* Pt4Ga3Ge4 (P63mc): r²SCAN formation energy from the elements -0.5 eV/atom
* Ta4CN3 (No. 42): r²SCAN formation energy from the elements -1.1 eV/atom
* KSn2Ge3 (No. 38): r²SCAN formation energy from the elements -0.1 eV/atom
* V4CoNi3Cu4 (No. 2): r²SCAN formation energy from the elements -0.1 eV/atom
* AlGeAsO6 (P321): r2SCAN+rVV10 formation energy from the elements -2.0 eV/atom
* TaNb8C3P5SBr (No. 156): r2SCAN+D4 formation energy from the elements -1.0 eV/atom
* FeNiP6 (No. 12): r²SCAN formation energy from the elements -0.4 eV/atom
* LaBiO4 (No. 4): r²SCAN formation energy from the elements -2.2 eV/atom
* Sr2Ge (Fm-3m): r2SCAN-L formation energy from the elements -0.6 eV/atom
* BaPbSe2 (No. 14): HSEsol formation energy from the elements -1.4 eV/atom
* Mg17Cd5Be2Te23 (Amm2): r2SCAN+rVV10 formation energy from the elements -0.8 eV/atom
* Mo4Pd3Au (P4mm): PBEsol formation energy from the elements 0.0 eV/atom
* Zn3TeS2 (Cc): HSE06 formation energy from the elements -0.8 eV/atom
* Ba4Mn2O7 (No. 64): r²SCAN formation energy from the elements -2.7 eV/atom
* Zr2MoO6 (No. 2): r2SCAN+U formation energy from the elements -3.2 eV/atom
* Sr13YCu27PdO28 (No. 1): B3LYP formation energy from the elements -1.6 eV/atom